Calculated properties

At the ωB97M-V//ωB97X-D3(BJ) level, gaseous GaF2(OH) (name: difluoro(hydroxo)gallium) (remark: not checked against measurements) shows a vertical ionization energy of 12.88 eV, an adiabatic ionization energy of 11.86 eV, a vertical electron affinity of 0.28 eV, an adiabatic electron affinity of 1.38 eV and an anion vertical detachment energy of 2.73 eV.
At the ωB97X-D3(BJ) level, the initial complex of Rh(CH2CHCH2)3 with AlH3 on the gas-phase ligand-exchange pathway to RhH(CH2CHCH2)2 + AlH2(CH2CHCH2) (spin singlet) shows a Rh-C distance (bond that the reaction breaks) of 2.17 Å, a Rh-C Mayer bond order (bond that the reaction breaks) of 1.76, a Al-H distance (bond that the reaction breaks) of 1.61 Å, a Al-H Mayer bond order (bond that the reaction breaks) of 0.93, a Rh-H distance (bond that the reaction forms) of 3.46 Å and a Rh-H Mayer bond order (bond that the reaction forms) of 0.00.
According to transition-state theory on ωB97M-V//r²SCAN+rVV10, aniline adsorbed on OCH3-terminated α-cristobalite SiO2(101) (4.9 OCH3/nm²) (surface cell area 1.63 nm²) (remark: not checked against measurements) has a Arrhenius activation energy of molecular desorption (250 °C) of 0.53 eV, a log10 of the rate constant of molecular desorption in s⁻¹ (150 °C) of 10.5, a log10 of the rate constant of molecular desorption in s⁻¹ (250 °C) of 11.7, a log10 of the rate constant of molecular desorption in s⁻¹ (350 °C) of 12.5 and a log10 of the rate constant of molecular desorption in s⁻¹ (450 °C) of 13.1.
According to transition-state theory on rev-vdW-DF2//r²SCAN+rVV10, the reaction [O]* + MoO2Cl2 → Cl* + [O]MoO2Cl* at a full inhibitor layer of acetic acid (bound by AcOH → C2H3O* + O* + ½ H2; 3.9 per nm²) on bare Mo(110) surface (supercell area 1.54 nm², p_gas = 10 Pa) (remark: not checked against measurements; an unconfirmed saddle; with estimated vibrations) has a log10 of the rate constant of the reaction from the adsorbed state in s⁻¹ (400 °C) of 3.2.
According to RPBE, Si on Al's site in NiAl (Pm-3m) (remark: not checked against measurements) has a formation energy relative to that of Si's most stable site (extreme Ni-rich limit, where a native defect costs no energy) of 0.00 eV, a formation energy relative to that of Si's most stable site (extreme Al-rich limit, where a native defect costs no energy) of 0.00 eV and a formation energy relative to that of Si's most stable site (chemical potentials midway between their two extremes) of 0.00 eV.
According to r²SCAN, F at an interstitial site in amorphous In-Ga-Zn oxide (In:Ga:Zn = 1:4:1 at. ratio) (fluoride site at q = -1, bond lengths F–Ga 1.95 Å, F–In 2.33 and 2.38 Å, Fermi level at the CBM, relative to ½F2) (remark: a learned potential made the glass; not checked against measurements; one site in one model) has a formation energy (charge -1) of -3.73 eV.
At the ωB97M-V//ωB97X-D3(BJ) level, the gas-phase dissociation GeH3(NHtBu)⁺ → GeH2(NHtBu)⁺ + H (remark: not checked against measurements) shows a dissociation energy at 0 K of 1.76 eV.
According to ωB97M-V/SMD//B3LYP-D4, the aqueous cleavage of the In-O bond of InF2(H2O)-OIn(OH)2(H2O) (a cluster model of In2O3) by OH⁻ (3 further explicit waters, etchant at 1 mol/L, hydrolysis) (remark: this method missed its lab check; the metal has fewer neighbors than in many solids, so may react far more easily than its film; the metal may hold too few waters; ωB97M-V's barriers on metals are below measured ones; forms with a further bridge, which can be much lower, were left out) has a Gibbs energy barrier at 25 °C (largest rise from the reactants or any minimum reached first) of 44.2 kJ/mol and a log10 of the Eyring rate per bond in s⁻¹ (25 °C, 1 mol/L of etchant) of 5.1.